First-principles data

DFT-HSE06 predicts that Be on the Ga site neighboring a vacancy on the Ga sublattice (BeGa–VGa) in wurtzite gallium(III) nitride (P6₃mc) (charge -1, spin 3/2, about C1 symmetry, nucleus: N with 1 Be at 1.76 Å and 2 Ga at 1.93 Å, with the most spin) has an isotropic ¹⁴N hfcc of 10.3 MHz, a ¹⁴N dipolar HFCC A_dip (A∥ = A_iso + 2A_dip) of 13.0 MHz, a ¹⁴N quadrupole coupling constant e²qQ/h of 4.46 MHz, an asymmetry of the EFG tensor of 0.29, a Voronoi atomic spin population ρ of 0.866 electrons and an integrated s spin density inside the atomic PAW sphere of 0.022 electrons.
DD-PBE0 on HSE06 geometries gives Hf on the Si site neighboring a Si-on-N antisite defect (HfSi–SiN) in β-trisilicon tetranitride (charge 0, spin 1/2, on the N site with 3 Si at a mean 1.74 Å, about C1 symmetry, nucleus: N with 3 Si at 1.71 to 1.72 Å, 3.87 Å from the atom with the most spin) an isotropic ¹⁴N hfcc of 12.8 MHz, a ¹⁴N dipolar HFCC A_dip (A∥ = A_iso + 2A_dip) of 1.22 MHz, a ¹⁴N quadrupole coupling constant e²qQ/h of -2.17 MHz and a Voronoi atomic spin population ρ of 0.025 electrons.
DD-PBE0 on HSE06 geometries gives Al on the B site neighboring O on the N site (AlB–ON) in h-boron nitride (P6₃/mmc) (at the measured lattice, charge 0, spin 1/2, about Cs symmetry, nucleus: N with 3 B at 1.45 to 1.51 Å and 1 Al at 2.26 Å, 1.51 Å from the atom with the most spin) an isotropic ¹⁴N hfcc of 31.0 MHz, a ¹⁴N dipolar HFCC A_dip (A∥ = A_iso + 2A_dip) of 4.46 MHz, a ¹⁴N quadrupole coupling constant e²qQ/h of 0.79 MHz and a Voronoi atomic spin population ρ of 0.089 electrons.
r2SCAN on HSE06 geometries predicts that Li on the Al site neighboring Y on the Al site (LiAl–YAl) in wurtzite aluminium nitride (P6₃mc) (charge -1, spin 1/2, about Cs symmetry, nucleus: N with 2 Al at 1.84 Å, 1 Y at 2.16 Å and 1 Li at 2.18 Å, with the most spin) (remark: in a test radical the isotropic part was over 25% off the all-electron value) has an isotropic ¹⁴N hfcc of 42.9 MHz and a ¹⁴N dipolar HFCC A_dip (A∥ = A_iso + 2A_dip) of 30.6 MHz.